First-principles data

Compound & Case & Functional & Remark & ¹⁷O quadrupole coupling constant (C_Q) [MHz] \\
\hline
amorphous InGaZnO4 (a-InGaZnO4) & O atom (bonded to 1 In, 1 Ga and 1 Zn; 2.52 Å from the defect) at interstitial H (charge +1; as a hydroxyl; nearest metals Ga at 2.4 Å, Zn at 2.5 Å, Zn at 2.7 Å, Zn at 2.8 Å and Ga at 2.9 Å) & HSE06 on r2SCAN geometries & such values missed their lab check; a learned potential made the glass; includes a lasting rearrangement of the glass & 5.52 \\